Computed values

Calculations on Hf0.5Zr0.5O2 in the tetragonal P42/nmc structure with Mg replacing 3.12% of the cations, charge-balanced by vacancies on 1.56% of the O sites (in-plane lattice fixed to the polar phase's (111) plane at 0% biaxial strain, most stable orientation of this phase, one Zr16Hf15MgO63 special quasirandom structure) with r²SCAN+rVV10 yield an average QTAIM atomic charge of Mg of 1.77 e, an average QTAIM atomic charge of Hf of 2.73 e, an average QTAIM atomic charge of Zr of 2.69 e and an average QTAIM atomic charge of O of -1.36 e.